First-principles data

crystal	space group	case	theory	result
GaCsSe$_{2}$	C2/c, no. 15	-	DFT (r2SCAN)	V/N 35 Å³ per atom
Ni$_{2}$Pt$_{7}$	-	(11$\bar{2}$0)-oriented film, ~7 Å slab cut parallel to {211} of the cubic parent structure, with Au occupying the outermost Pt sites	DFT (LDA)	density of electronic states g(E) within roughly 0.2 eV on either side of the Fermi level 1.523 states/eV per atom; spin polarization P close to the Fermi level -38.37 %; largest atomic spin magnetic moment 0.794 μ_B
Al$_{5}$Mo	P6$_{3}$22, no. 182	Cu$_\text{Mo}$, 1-in-8 replacement	DFT (r2SCAN)	density of electronic states g(E) within roughly 0.4 eV on either side of the Fermi level 0.223 states/eV per atom
(010) Al$_{2}$In$_{3}$NP$_{4}$ surface	Cm, no. 8	t$_{film}$ = 3.9 Å	r2SCAN+rVV10	ionization potential 6.0 eV